compound, space group, case, method, remark, "Eb to the dislocation (q = 0, Eb > 0 attractive) [eV]", "Eb to the dislocation (q = +1, Eb > 0 attractive) [eV]"
Si, Fd-3m, "W interstitial at the 30° Shockley partial dislocation, Burgers vector 1/6⟨112⟩, line along ⟨110⟩, glide plane (111), core structure: glide set, with its core atoms paired along the line, one defect per 15.4 Å of line", HSE06 on r2SCAN geometries, the same calculation in r2SCAN missed its lab check, 0.15, 0.19